Computed values

Be replacing Al in hexagonal AlTi2C (No. 194) was studied in r²SCAN, where its Bader charge on Be equals -0.57 e, its μ(Be) equals 0 μB, its V_rel equals -3.0 Å³, its nearest Be–Ti separation equals 2.86 Å and its nearest Be–Al separation equals 3.00 Å.
A missing Be atom complexed with F replacing O in bromellite (BeO) (charge state -1) was studied in r²SCAN, where its average Bader charge of 2 Be atoms 3.4 Å from the defect center equals 1.72 e.
Within r²SCAN, vacancy-assisted Be migration in trigonal Ta2C (No. 164) (substituting for Ta, as a complex with a vacant Ta site) is found to have a QTAIM (Bader) net atomic charge of Be at the saddle point of 1.45 e, a local magnetic moment on Be in the transition state of 0 μB, a relaxation volume at the saddle point of -5.5 Å³ and a shortest Be-C interatomic distance at the saddle point of 1.93 Å.
An interstitial Be atom complexed with P replacing N in GaN (charge +2, atom: Be with 3 N at 1.70 Å and 6 Ga at 2.27 to 2.59 Å, part of the defect) was studied in r²SCAN, where its ground-state q_Bader(Be) equals 1.69 e.